{"formula": "amorphous SiO2 film surface with an areal OH density of 4.1/nm²", "case": "reaction O-H* + HfCl4 → O-HfCl3* + HCl at a full inhibitor layer of (dimethylamino)dimethyl(octyl)silane (bound by SiMe2(nOct)(NMe2) + H* → SiC10H23* + C2H7N; 2.8 per nm²), less one molecule per cell,, 1.45 nm² cell", "xc": "r2SCAN+rVV10", "remark": "not checked against measurements; one patch of a glass that a learned potential made; the reference layer relaxed to a lower form; the slab has a lower form", "ΔE, separated reactants → adsorbed products [eV]": -0.23}
{"formula": "amorphous InGaZnO4 film surface with an areal OH density of 6.9/nm²", "case": "tricarbonyl(2,3-dimethylbutadiene)ruthenium adsorbed, 1.16 nm² cell, gas at 10 Pa", "xc": "transition-state theory on optB88-vdW//r2SCAN+rVV10", "remark": "not checked against measurements; one patch of a glass that a learned potential made; the slab has a lower form", "log10 θ_eq of the intact molecule at 250 °C, neglecting reactions": -5.1}
{"formula": "bare Cu(110)", "case": "HfCl4 adsorbed on a full inhibitor layer of aniline (bound by aniline → C6H6N* + ½ H2; 3.7 per nm²), 1.08 nm² cell", "xc": "optB88-vdW//r2SCAN+rVV10", "remark": "not checked against measurements", "molecular E_ads, negative for exothermic adsorption [eV]": -0.67}
{"formula": "W(110) (clean surface)", "case": "reaction Hf(NMe2)4 → C8H23HfN4* + H* (by C-H scission; Hf(NMe2)4 = tetrakis(dimethylamido)hafnium) at a full inhibitor layer of butyltrihydroxysilane (bound by Si(nBu)(OH)3 → SiC4H11O3* + ½ H2; 5.4 per nm²), 1.48 nm² cell, gas at 10 Pa", "xc": "transition-state theory on optB88-vdW//r2SCAN+rVV10", "remark": "not checked against measurements; from a constrained structure, not a true saddle; includes a rearrangement of the surface; other bonds change too; the final products' energy is unknown; the inhibitors move aside, over an unknown barrier; with estimated vibrations", "log10 of the site-normalized net reaction rate in s⁻¹ at 150 °C, with competing channels neglected": -99.2, "log10 of the site-normalized net reaction rate in s⁻¹ at 250 °C, with competing channels neglected": -81.5, "log10 of the site-normalized net reaction rate in s⁻¹ at 350 °C, with competing channels neglected": -69.5}
{"formula": "Ir(111) (clean surface)", "case": "reaction MoO2Cl2 → MoO2Cl* + Cl* at a full inhibitor layer of butanethiol (bound by BuSH → C4H9S* + ½ H2; 5.7 per nm²), less one molecule per cell,, 1.59 nm² cell, gas at 10 Pa", "xc": "transition-state theory on r2SCAN+rVV10", "remark": "not checked against measurements; from a constrained structure, not a true saddle; the top may be a constrained point on the way into the layer; with estimated vibrations", "lg(k_rev/s⁻¹), T = 400 °C": 1.2}
{"formula": "H-capped germanium (100)-(2×1) surface, one H on each atom of the dimers", "case": "reaction Ge-H* + SiCl4 → Ge-SiCl3* + HCl, 1.28 nm² cell", "xc": "r2SCAN+rVV10", "bond distance of the new Si-Ge bond in the final state [Å]": 2.37}
{"formula": "hydroxylated monoclinic ZrO2(-111), with 4.5 bridging OH per nm², carrying the product of O-H* + MoO2Br2 → O-MoO2Br* + HBr", "case": "reaction MoO2Br* + H2 → (MoO2Br·H2)* (with its H-H bond parted), 1.33 nm² cell", "xc": "r2SCAN+rVV10", "remark": "not checked against measurements; a structure isn't fully relaxed", "ΔE, separated reactants → adsorbed products [eV]": 0.12}
{"formula": "Si(110) at 1 ML H coverage (one H on every top-layer Si)", "case": "tricarbonyl(trimethylenemethane)ruthenium adsorbed, 1.25 nm² cell, gas at 10 Pa", "xc": "transition-state theory on r2SCAN+rVV10", "remark": "not checked against measurements", "log10 θ_eq of the intact molecule at 250 °C, neglecting reactions": -10.1}